DFT results

Crystal, System, Theory, WBI(Sc–O_leaving), IAO atomic charge at the Sc centre [e], IAO charge on the leaving O [e]
TS2 for cleavage of the Sc–O bond of the Sc2O3 model cluster Sc(OH)F(H2O)-OSc(OH)2(H2O) by HF in water, "3 further explicit waters, etchant at 1 mol/L, a path on which the metal first binds the new group; at this point: Sc-O breaks", ωB97M-V/SMD//B3LYP-D4, 0.10, 1.45, -0.88
second transition structure along the aqueous reaction pathway for F⁻-mediated Sc–O scission in Sc2O3 modeled as a Sc(OH)2(H2O)-OSc(OH)2(H2O) cluster, "3 further explicit waters, etchant at 1 mol/L, a path on which the metal first binds the new group; at this point: Sc-O breaks", ωB97M-V/SMD//B3LYP-D4, 0.07, 1.40, -0.90
the second intermediate in the aqueous cleavage of the Sc-O bond of Sc(OH)F(H2O)-OSc(OH)2(H2O) (a cluster model of Sc2O3) by H3PO4, "3 further explicit waters, etchant at 1 mol/L, a path on which the metal first binds the new group; at this point: with the bond whole and a new group other than water on the metal", ωB97M-V/SMD//B3LYP-D4, 0.15, 1.40, -0.70